{"formula": "the first intermediate in the aqueous cleavage of the Y-O bond of YF2(H2O)-OY(OH)2(H2O) (a cluster model of Y2O3) by H2O2 (keeping its O-O bond)", "case": "3 further explicit waters, etchant at 1 mol/L, a path on which the metal first binds the new group; at this point: with the bond whole and a new group other than water on the metal", "xc": "ωB97M-V/SMD//B3LYP-D4", "Wiberg bond index of the Y–O bond to the leaving group": 0.45, "IAO atomic charge at the Y centre [e]": 1.47, "IAO partial charge of the leaving oxygen atom [e]": -0.85}
{"formula": "intermediate minimum along the reaction coordinate for Y–O scission by HF in the water-solvated Y₂O₃ model cluster Y(OH)₂(H₂O)-OY(OH)₂(H₂O)", "case": "3 further explicit waters, etchant at 1 mol/L, a path on which the metal first binds the new group; at this point: with the bond whole and a new group other than water on the metal", "xc": "ωB97M-V/SMD//B3LYP-D4", "Wiberg bond index of the Y–O bond to the leaving group": 0.39}